First-principles data

Formula & Case & Method & Remark & BE(Ir 4f7/2) relative to the Fermi edge with single-line experimental calibration [eV] & Binding energy offset of the iridium 4f7/2 photoemission peak from the substrate's own peak [eV] & Initial-state part of BE(Ir 4f7/2) − BE(substrate Ir 4f7/2) [eV] & Relaxation contribution to the Ir 4f7/2 chemical shift with respect to the substrate peak [eV] \\
\hline
Ir(111) slab with a p(2×2) array of O adatoms in threefold fcc positions (¼ monolayer) & surface Ir atom (bonded to 9 Ir, and to S of the adsorbate; 1.1 Å below the adsorbate-free surface's top heavy atom) beside reacted SF4 (split into F2OS (with O from the slab, on Ir) and 2 × F (on Ir)), at a coverage of 0.98/nm² & r²SCAN ΔSCF on r²SCAN+rVV10 geometries & its lab check passed, but had no case like this; other products may be lower & 60.84 & 0.03 & -0.20 & 0.23 \\